DFT results

| Crystal | Symmetry | System | Functional | WF [eV] |
|---|---|---|---|---|
| (11-20)-oriented Au2SbTe surface | R-3m | 8.1 Å thick film | mTASK | 4.50 |
| (110)-oriented Sc5Pd4Zn surface | P4/mmm | 6.9 Å thick film | optPBE-vdW | 3.82 |
| (311)-oriented L12 FePd3 surface | Pm-3m | 5.8 Å thick film | AM05 | 4.40 |
| (001)-oriented Fe4Pt3Pd2 surface | C2/m | 7.7 Å thick film | GGA-PBEsol | 4.95 |